Task: estimate the r2SCAN+rVV10 result for Ca3HgBr8 (R-3m, No. 166).
Answer: average QTAIM atomic volume of Ca 13.6 Å³, average QTAIM atomic volume of Hg 21.3 Å³ and average QTAIM atomic volume of Br 39.0 Å³

Q: What does r²SCAN give for YPt2CuGa (I-4m2, No. 119)?
A: The Drude plasma frequency is 5.06 eV, the rms band velocity at the Fermi level is 6.61 ×10⁵ m/s, the product of electrical resistivity ρ and carrier mean free path λ is 13.2 ×10⁻¹⁶ Ω m², the smallest intraband plasma frequency is 4.88 eV, the maximum plasma frequency is 5.15 eV and the resistivity–mean free path product along the best axis is 12.6 ×10⁻¹⁶ Ω m².

Q: What does r²SCAN give for Ba2Zn7F18 (P-1, No. 2)?
A: The elastic stiffness constant C44 is 34.1 GPa, the elastic stiffness constant C55 is 33.0 GPa, the elastic stiffness constant C66 is 33.4 GPa, the elastic stiffness constant C14 is 2.1 GPa, the elastic stiffness constant C15 is -9.1 GPa and the elastic stiffness constant C16 is 1.3 GPa.

Q: What does r2SCAN+rVV10 give for C10H26IKN2O6 (P-1)?
A: The compression modulus is 16 GPa.

Task: estimate the r²SCAN result for Lu3Mn3Ga2Si (P-62m, No. 189).
Answer: maximum ρλ over the transport axes 133 ×10⁻¹⁶ Ω m²

Q: What does r²SCAN give for Pt8Al (I4/mmm)?
A: The interband part of Im ε(ω) at a photon energy of 0.5 eV is 113, the interband part of Im ε(ω) at a photon energy of 0.75 eV is 68, the interband part of Im ε(ω) at a photon energy of 1 eV is 46, the interband part of Im ε(ω) at a photon energy of 1.25 eV is 36, the interband part of Im ε(ω) at a photon energy of 1.5 eV is 26 and the interband part of Im ε(ω) at a photon energy of 2 eV is 21.

Q: What does GW (G₀W₀@r2SCAN) give for MgZn3Se4 (I-42m)?
A: The theoretical direct gap Eg^dir is 3.14 eV, the quasiparticle residue at the top of the valence band is 0.78, the CBM quasiparticle weight Z is 0.81, the theoretical SOC-corrected band gap is 3.02 eV and the theoretical direct gap Eg,dir with spin-orbit coupling included is 3.02 eV.

Task: estimate the r²SCAN result for Hf3NbZn12 (P4/mmm, No. 123).
Answer: 5d-projected local density of states at the Fermi level per eV per hafnium atom 1.57, 4d-projected local density of states at the Fermi level per eV per niobium atom 1.47 and 3d-projected local density of states at the Fermi level per eV per zinc atom 0.017

Task: estimate the r²SCAN result for tristrontium magnesium disilicate (P-3m1, No. 164).
Answer: hydrostatic pressure coefficient of the energy gap 64.6 meV/GPa, theoretical ∂Eg/∂(ln V) -7.13 eV, theoretical hydrostatic deformation potential of the lowest direct gap (dE/d ln V) -6.14 eV and bulk modulus B 110 GPa

Q: What does r2SCAN shifted to the HSE06 gap give for NaCuF3 (P21/c)?
A: The direct absorption onset at α = 1 μm⁻¹ is 4.25 eV, the theoretical absorption threshold measured from the band-gap energy is 0.14 eV, the direct absorption onset at α = 10 μm⁻¹ is 4.68 eV, the optical absorption coefficient for vertical transitions at a wavelength of 589 nm is 0.00 per μm and the ideal solar cell efficiency η (thickness L = 0.5 μm, direct absorption) is 0.0 %.

Q: What does r2SCAN+rVV10 give for C8H10CuNS (R3, No. 146)?
A: The unsigned quadrupole coupling constant (QCC) of Cu is 52.1 MHz, the maximum copper nuclear quadrupole resonance (NQR) frequency is 26.7 MHz, the Vzz(S) is 18.0 ×10²¹ V/m², the ηQ(S) is 0.30, the unsigned quadrupole coupling constant (QCC) of S is 30.3 MHz and the maximum sulfur nuclear quadrupole resonance (NQR) frequency is 15.4 MHz.

Q: What does r2SCAN+rVV10 give for Sr3BiN (Pm-3m, No. 221)?
A: The average QTAIM atomic volume of Sr is 20.4 Å³, the average QTAIM atomic volume of Bi is 58.0 Å³ and the average QTAIM atomic volume of N is 21.1 Å³.

Task: estimate the r²SCAN result for TiFe3C (Pm-3m, No. 221).
Answer: ratio of absorption cross-section to particle volume for a small sphere suspended in water at wavelengths of 400 to 700 nm 11 μm²/μm³ and ratio of absorption cross-section to particle volume for a small sphere suspended in water at wavelengths of 700 to 1350 nm 3.3 μm²/μm³

Task: estimate the r²SCAN result for RaGaSiH (P3m1, No. 156).
Answer: electron density-of-states effective mass 1.4 m_0, effective density of states in the conduction band at 300 K 4.3e+19 per cm³, energy separation between the two lowest conduction bands 1.20 eV, hole mass 0.68 m_0, hole density-of-states effective mass 1.4 m_0 and effective DOS Nv (T = 300 K) 4.4e+19 per cm³

Q: What does r²SCAN give for zinc oxide (P3m1, No. 156)?
A: The modulus of elasticity in shear is 41.8 GPa, the E is 115 GPa, the transverse contraction ratio is 0.37, the mass density is 5.72 g/cc, the bulk modulus B is 150 GPa and the A^U is 0.16.
Measurements on ZnO (P63mc) find a Young's modulus of 125 GPa (ceramic, approximate, extrapolated to zero porosity, ultrasonic velocity) and a bulk modulus of 143.6 GPa (ultrasonics). Measurements on ZnO (wurtzite, P63mc) find a shear modulus of 43 GPa (Voigt average from measured single-crystal stiffnesses) and a Poisson's ratio of 0.35 (Voigt average from measured single-crystal stiffnesses). Measurements on ZnO (zincite, P63mc) find a density of 5.6 g/cm³.

Q: What does r²SCAN give for Hf2Fe2Al (Immm)?
A: The theoretical SOC-corrected band gap is 0.00 eV.